| formula | space group | theory | result |
|---|---|---|---|
| ordered Ba0.5Ca0.5F2 | No. 123 | DFT (r2SCAN) | Fröhlich α (electrons) 4.54; conduction-band polaron binding energy 234 meV; polaronic electron mass 2.1 m_0; average energy of the polar longitudinal-optic modes 48 meV |
| ordered Hf0.5Zr0.5O2 | No. 109 | DFT (r2SCAN) | frequency of the highest polar LO mode 735 1/cm |